## Mn at the Σ5 (001) twist grain boundary in bcc Mo, one solute atom per 0.99 nm²
r2SCAN results
remark: this method missed its lab check
segregation energy at the most stable site, relative to a substitutional site in bulk Mo (negative = favorable segregation): -0.45 eV